{"formula": "bcc SF₆", "case": "P = 6 GPa", "xc": "LDA", "calculated band gap [eV]": 6.20}
{"formula": "HfNbS3Te", "sg": "P3m1", "case": "+1.5% uniaxial strain along [1-100]", "xc": "HSE06", "calculated band gap [eV]": 0.00}